Simulation summary

We ran rev-vdW-DF2 on the reaction Ni(CO)4* → Ni(CO)3* + CO* on Ni/Si-terminated NiSi(111) precovered with 5.2 Si per nm² (1.16 nm² cell) (remark: this method puts whole depositions too far uphill; the surface itself rearranges; an adsorbed state may be short-lived) and found that its reaction energy (each species adsorbed separately) is -0.91 eV.